Q: What does r2SCAN+rVV10 give for BaSr₂PbCl₈ [Pmmm, No. 47]?
A: The mean Bader charge (Ba) is 1.62 e, the mean Bader charge (Sr) is 1.66 e, the mean Bader charge (Pb) is 1.39 e and the mean Bader charge (Cl) is -0.79 e.

Q: What does r2SCAN+U give for SrCrP2O7 [P21/c]?
A: The mean Bader charge (Sr) is 1.72 e, the mean Bader charge (Cr) is 1.53 e, the mean Bader charge (P) is 3.88 e and the mean Bader charge (O) is -1.57 e.

Q: What does r2SCAN+rVV10 give for In₂HfI₄Br₂ [C2/m, No. 12]?
A: The electron density of states mass is 1.8 m_e, the effective density of conduction states at 300 K is 5.9e+19 per cm³, the distance to the next conduction band is 0.32 eV, the hole mass is 0.83 m_e, the hole density of states mass is 1.4 m_e and the effective density of valence states at 300 K is 4.1e+19 per cm³.

Q: What does DFT-r2SCAN give for LaInSn₆ [P4/mmm, No. 123]?
A: The plasma frequency is 5.02 eV, the rms Fermi velocity is 7.98 ×10⁵ m/s, the resistivity times mean free path is 17.7 ×10⁻¹⁶ Ω m², the lowest plasma frequency is 4.81 eV, the highest plasma frequency is 5.43 eV and the resistivity times mean free path along best axis is 15.1 ×10⁻¹⁶ Ω m².

Q: What does DFT-r2SCAN give for NiCu₂Zn₃ [P3̄m1, No. 164]?
A: The bulk modulus is 146 GPa.

Task: estimate the r2SCAN+U result for CaNiH₃BP₂O₁₀ [C2/c, No. 15].
Answer: mean spins with what they induce (Ni) 2 μB

Q: What does DFT-r2SCAN give for LaFeGe₂ [Cmmm, No. 65]?
A: The mean Bader basin volume (La) is 22.3 Å³, the mean Bader basin volume (Fe) is 14.0 Å³ and the mean Bader basin volume (Ge) is 22.4 Å³.

Q: What does r2SCAN+U give for Ag₃UI₂Cl₆ [C2/m, No. 12]?
A: The nearest neighbours (U–Cl) is 2.54 Å and the nearest neighbours (Ag–I) is 2.77 Å.